We ran r2SCAN+U on CuOTl (space group C2/m) and found that its ρ is 7.63 g/cm^3 and its energy above the convex hull of competing phases is 47 meV atom⁻¹.
We ran DFT (PBEsol) on HfAu4 (space group I4/m) and found that its ρ is 18.45 g/cm^3 and its Fermi-level density of states is 0.23 per eV per atom.
When GeLa2S (space group I4_1/amd) is calculated with DFT (r2SCAN), the ρ is 5.59 g/cm^3, the energy above the convex hull of competing phases is -11 meV atom⁻¹, the cohesive energy per atom is 5.42 eV per atom and the Fermi-level density of states is 0.19 per eV per atom.
We ran r2SCAN+rVV10 on Li2Sr2Ca2Ge2Te4Se3 (space group R-3m) and found that its ρ is 4.68 g/cm^3, its energy above the convex hull of competing phases is 75 meV atom⁻¹ and its cohesive energy per atom is 3.91 eV per atom.
When BaCuAg (space group P-6m2) is calculated with DFT (r2SCAN), the ρ is 6.26 g/cm^3, the energy above the convex hull of competing phases is 52 meV atom⁻¹, the cohesive energy per atom is 3.06 eV per atom and the Fermi-level density of states is 0.38 per eV per atom.
In experiments on V3N (hexagonal), the density is 5.99 g/cm³. When V3N (space group P21) is calculated with DFT (r2SCAN), the ρ is 6.17 g/cm^3, the cohesive energy per atom is 5.50 eV per atom and the Fermi-level density of states is 0.544 per eV per atom.
When LiO3Y2 (space group Immm) is calculated with DFT (r2SCAN), the ρ is 5.43 g/cm^3, the cohesive energy per atom is 6.18 eV per atom and the Fermi-level density of states is 0.183 per eV per atom.
We ran r2SCAN+U on CuHoO3 (space group Cmc2_1) (nonmagnetic calculation) and found that its ρ is 7.53 g/cm^3.
When RhSc2Tc3 (space group P6_3/mmc) is calculated with DFT (r2SCAN), the ρ is 8.12 g/cm^3, the energy above the convex hull of competing phases is 61 meV atom⁻¹, the cohesive energy per atom is 5.85 eV per atom and the Fermi-level density of states is 0.56 per eV per atom.
We ran r2SCAN+rVV10 on BaBi2O4 (space group C2/c) and found that its ρ is 7.08 g/cm^3, its energy above the convex hull of competing phases is 40 meV atom⁻¹ and its cohesive energy per atom is 4.51 eV per atom.
We ran r2SCAN+rVV10 on Bi4Cu2Te (space group C2/m) and found that its ρ is 9.04 g/cm^3, its cohesive energy per atom is 2.99 eV per atom and its Fermi-level density of states is 0.15 per eV per atom.
We ran DFT (r2SCAN) on Ni2GaGe (space group Pmm2) (no spin) and found that its ρ is 7.77 g/cm^3, its cohesive energy per atom is 4.28 eV per atom and its Fermi-level density of states is 0.582 per eV per atom.
We ran r2SCAN+U on MnO4Rh2 (space group P2/m) and found that its ρ is 6.79 g/cm^3 and its energy above the convex hull of competing phases is 136 meV atom⁻¹.
When O6SnTi2 (space group P321) is calculated with DFT (r2SCAN), the ρ is 5.32 g/cm^3, the energy above the convex hull of competing phases is 30 meV atom⁻¹ and the cohesive energy per atom is 6.11 eV per atom.
We ran DFT (PBEsol) on MoNRe (space group P6_3mc) and found that its ρ is 14.28 g/cm^3, its energy above the convex hull of competing phases is 72 meV atom⁻¹ and its Fermi-level density of states is 0.30 per eV per atom.
We ran r2SCAN+rVV10 on ordered GeTe0.75Se0.25 (space group R3m) and found that its ρ is 5.92 g/cm^3, its energy above the convex hull of competing phases is 47 meV atom⁻¹ and its cohesive energy per atom is 3.37 eV per atom.
When CuInTi (space group F-43m) is calculated with DFT (r2SCAN), the ρ is 6.94 g/cm^3 and the cohesive energy per atom is 3.78 eV per atom.
When Y2ThRu6 (space group R-3m) is calculated with DFT (r2SCAN), the ρ is 10.43 g/cm^3, the energy above the convex hull of competing phases is 32 meV atom⁻¹, the cohesive energy per atom is 6.07 eV per atom and the Fermi-level density of states is 0.85 per eV per atom.
When NiS (R3m) is measured, the density is 5.3 g/cm³ (millerite) and the cohesive energy is 4.12 eV per atom (millerite). When millerite (NiS) is calculated with DFT (r2SCAN), the ρ is 5.43 g/cm^3, the energy above the convex hull of competing phases is 32 meV atom⁻¹, the cohesive energy per atom is 4.26 eV per atom and the Fermi-level density of states is 0.38 per eV per atom.
We ran r2SCAN+rVV10 on F3Ta (space group Pm-3m) and found that its ρ is 5.64 g/cm^3, its energy above the convex hull of competing phases is 466 meV atom⁻¹, its cohesive energy per atom is 5.39 eV per atom and its Fermi-level density of states is 0.47 per eV per atom.
When AgCuF5 (space group P-1) is calculated with DFT (r2SCAN), the ρ is 4.79 g/cm^3 and the cohesive energy per atom is 3.12 eV per atom.
We ran DFT (r2SCAN) on LiO4Ti3 (space group C2/m) and found that its ρ is 4.85 g/cm^3, its energy above the convex hull of competing phases is 79 meV atom⁻¹, its cohesive energy per atom is 6.12 eV per atom and its Fermi-level density of states is 0.26 per eV per atom.
Experiment gives O2Si (hexagonal quartz-like) a density of 2.65 g/cm³. Experiment gives O2Si (α-tridymite) a cohesive energy of 6.3675 eV per atom (0 K). When O2Si (space group R-3c) is calculated with DFT (r2SCAN), the ρ is 2.85 g/cm^3, the energy above the convex hull of competing phases is 38 meV atom⁻¹ and the cohesive energy per atom is 6.43 eV per atom.
We ran DFT (r2SCAN) on Mg2Be2Al2Te7 (space group C2) and found that its ρ is 4.38 g/cm^3, its energy above the convex hull of competing phases is 36 meV atom⁻¹ and its cohesive energy per atom is 3.28 eV per atom.
We ran r2SCAN+rVV10 on AsBF4Zn2 (space group I-42d) and found that its ρ is 3.56 g/cm^3, its energy above the convex hull of competing phases is 22 meV atom⁻¹ and its cohesive energy per atom is 4.10 eV per atom.
We ran DFT (r2SCAN) on Nd2Sn3Zn6 (space group P-62m) and found that its ρ is 7.37 g/cm^3, its energy above the convex hull of competing phases is 71 meV atom⁻¹ and its Fermi-level density of states is 0.19 per eV per atom.
When TlPbCuSiO4 (space group Pc) is calculated with r2SCAN+U, the ρ is 7.12 g/cm^3 and the energy above the convex hull of competing phases is 32 meV atom⁻¹.
When Ba7O6 (space group R-3) is calculated with r2SCAN+rVV10, the ρ is 5.90 g/cm^3, the cohesive energy per atom is 5.09 eV per atom and the Fermi-level density of states is 0.235 per eV per atom.
When MgNiO3 (space group R-3) is calculated with r2SCAN+U, the ρ is 4.68 g/cm^3.
We ran r2SCAN+U on Cr2Mg2O14P3V (space group P1) and found that its ρ is 3.93 g/cm^3 and its energy above the convex hull of competing phases is 104 meV atom⁻¹.
When Sb2Sn2Sr (space group R-3m) is calculated with DFT (r2SCAN), the ρ is 5.75 g/cm^3, the energy above the convex hull of competing phases is 2 meV atom⁻¹ and the Fermi-level density of states is 0.03 per eV per atom.
When Al3B3Ga2O12 (space group P2_1/c) is calculated with DFT (r2SCAN), the ρ is 4.36 g/cm^3, the energy above the convex hull of competing phases is 41 meV atom⁻¹ and the cohesive energy per atom is 6.16 eV per atom.